compound  space group  case  method  result
Hf2CN  P4/mmm, no. 123  biaxially strained by -1.6% in the (001) plane  PET-MAD-S 1.6 (machine-learned potential)  energy relative to the unstrained cell 11.78 meV/atom; mean in-plane stress, positive in tension -10.35 GPa
BaTiO3  Amm2  -1.2% biaxial strain in the (100) plane  SevenNet-l3i5 (machine-learned potential)  energy relative to the unstrained cell 1.426 meV/atom; mean in-plane stress, positive in tension -1.467 GPa
SnSiO4  P2, no. 3  +1.5% [100] uniaxial strain  MACE-MPA-0 (machine-learned potential)  energy relative to the unstrained cell 0.710 meV/atom; uniaxial stress, positive in tension 1.017 GPa
Ti2TaAlC2  P63/mmc  -3.6% biaxial strain in the (0001) plane  PET-OMat-S (machine-learned potential)  energy relative to the unstrained cell 45.09 meV/atom; mean in-plane stress, positive in tension -16.38 GPa
cubic perovskite RbZnF3  Pm-3m, no. 221  biaxially strained by +1.5% in the (111) plane  DFT-PBE  energy relative to the unstrained cell 2.529 meV/atom; mean in-plane stress, positive in tension 1.819 GPa
LaNiSi  I4_1md, no. 109  (001) in-plane biaxial strain of -3%, no out-of-plane cell relaxation  MACE-MPA-0 (machine-learned potential)  energy relative to the unstrained cell 20.74 meV/atom; mean in-plane stress, positive in tension -5.761 GPa
MgZnO2  P-4m2  -1.5% biaxial strain in the (001) plane  DFT-PBE  energy relative to the unstrained cell 1.899 meV/atom; mean in-plane stress, positive in tension -1.623 GPa
SnSiGe2  P-4m2, no. 115  (100) in-plane biaxial strain of +1.5%, no out-of-plane cell relaxation  GFN1-xTB (tight binding)  energy relative to the unstrained cell 5.624 meV/atom; mean in-plane stress, positive in tension 2.264 GPa
In2YAlN4  P3m1, no. 156  biaxially strained by +0.75% in the (0001) plane  PET-OMAD-S (machine-learned potential)  energy relative to the unstrained cell 1.101 meV/atom; mean in-plane stress, positive in tension 1.540 GPa
SnPb2SeTe2  P-3m1  +1.2% uniaxial strain along [11-20]  DFT-r2SCAN  energy relative to the unstrained cell 0.761 meV/atom; uniaxial stress, positive in tension 0.642 GPa
Mg3CdO4  Pm-3m, no. 221  biaxially strained by +1% in the (110) plane  rev-vdW-DF2  energy relative to the unstrained cell 1.876 meV/atom; mean in-plane stress, positive in tension 2.987 GPa
WMoTe2S2  -  freestanding sheet, both in-plane lattice constants changed by +2.4%  PET-OMat-S (machine-learned potential)  energy relative to the unstrained cell 13.99 meV/atom; mean in-plane stress, positive in tension 2.564 N/m